Simulation summary

Formula; Space group; Theory; Total magnetic moment per atom [μ_B/atom]
NpCe2BaN5; Immm; r²SCAN; 0.00